DFT results

## rhombohedral U3AsN4 [R-3m, no. 166]
DFT (r2SCAN) results
maximum magnetic moment on an individual atom: 0.92 μ_B
net magnetization: 0.28 T
absolute spin polarisation at the Fermi level: 100 %
min(E_non-FM) − EFM: 10 meV per magnetic atom

## tetragonal CaNiSb [P4/nmm, no. 129]
r2SCAN+rVV10 results
E_f: -0.7 eV/atom

## spinel zinc gallium oxide
an optimally tuned hybrid (PBE-based) results
tuned fraction of short-range exact exchange: 26.0 %
spread Ω of the Wannier function used in the optimal tuning: 1.22 Å²

## trigonal Cs3Sc2Br9 [P-3m1, no. 164]
DFT (r2SCAN) results
optical dielectric constant calculated with r2SCAN: 3.43

## orthorhombic bismuthyl iodide (BiOI) [Cmcm, no. 63]
r2SCAN+rVV10 results
D_calc: 7.51 g/cc
energy above the convex hull of competing phases: 14 meV atom⁻¹
atomization energy per atom: 3.37 eV/atom
experiment: BiOI (phase not stated): density = 7.922 g/cm³ (tetragonal crystals)

## trigonal Si2O3I2 [P321, no. 150]
DFT-PBE results
E_f: -1.9 eV/atom

## trigonal SrPa2O6 [P-3m1, no. 164]
PBEsol, harmonic results
lowest Γ-point optical phonon frequency (PBEsol, negative if imaginary): 89 cm⁻¹
ω_max(Γ) (PBEsol, no NAC): 714 cm⁻¹
PBEsol frequency of the softest cell-doubling mode (negative values denote imaginary modes): 46 cm⁻¹
PBEsol frequency of the most unstable phonon mode (negative, or 0 if no mode is unstable): 0 cm⁻¹
maximum lattice vibrational frequency at the PBEsol level: 715 cm⁻¹
PBEsol mean phonon frequency ⟨ω⟩: 312 cm⁻¹

## h-lithium manganese borate
r2SCAN+U results
D_calc: 3.31 g/cc
energy above the convex hull of competing phases: -23 meV atom⁻¹